Simulation summary

Task: estimate the LAK with a full core hole on r2SCAN geometries result for an O atom (neighbours Zn at 1.93 Å (which has 4 O), In at 2.05 Å (5 O), In at 2.08 Å (6 O)) in amorphous phase of In-Ga-Zn-O with 10:1:1 cation stoichiometry (pristine structure from quench run 1, 1 eV line broadening, absolute energy scale set by the measured peak of ZnO) (remark: not checked against measurements; a learned potential made the glass).
Answer: O K-edge XAS peak cross-section (1st of 3 peaks) 1.00 Mb, O K-edge absorption cross section at the 2nd of 3 peaks 0.78 Mb and peak absorption cross section σ_peak at the oxygen K edge (3rd peak out of 3) 0.73 Mb